Simulation summary

crystal; system; functional; remark; net spin within the atom's Voronoi cell [electrons]
ferroelectric orthorhombic hafnium dioxide; nearest-neighbor Si_{Hf}–C_{O} pair, charge +1, spin 1/2, on the O site with 4 Hf at a mean 2.18 Å, about C1 symmetry, nucleus: Hf with 7 O at 2.03 to 2.27 Å, 3.47 Å from the atom with the most spin; PBEsol on HSE06 geometries; the electron may be partly the host's own; 0.012